Simulation summary

Compound	Symmetry	Functional	B0 [GPa]
AgWF7	R3	r2SCAN+rVV10	41
Nd3Ni2CuGa3	P-62m	GGA-PBE	78
Y4Cu3Al5	Amm2	r2SCAN meta-GGA	87
TbFe2H2	I-4	GGA-PBE	98